First-principles data

Ga2Al4P3As3 in P3m1, Hg substituting for Al (site 4 of 4), 1 in 16 | r2SCAN | lattice constant a: 3.933 Å | lattice constant c: 19.53 Å | mean distance from the doped site to its 4 nearest neighbours: 2.531 Å | change in volume per atom: 0.781 %
chalcopyrite ZnSiAs<sub>2</sub> in I-42d, tetragonal, In<sub>Zn</sub>, 1 out of 8 | r2SCAN | lattice constant a: 5.648 Å | lattice constant c: 10.96 Å | mean distance from the doped site to its 4 nearest neighbours: 2.619 Å | change in volume per atom: 1.814 %